DFT results

At the PET-OMAD-S (machine-learned potential) level, Ti2WCu in P4/mmm shows a volume of 15 Å³ per atom. According to DFT-PBEsol, NiAuSn in I4/mmm has a volume of 17 Å³ per atom.